First-principles data

Compound	System	Method	Remark	Smallest bond length between F of the adsorbate and Mo of the surface [angstrom]
fluorine adatom on fluorine-precovered molybdenum (110) (7.1 × 10¹⁴ preadsorbed atoms/cm²)	1.12 nm² cell	rev-vdW-DF2	the layer rearranges into a higher form than its reference, and a lower one may exist	2.09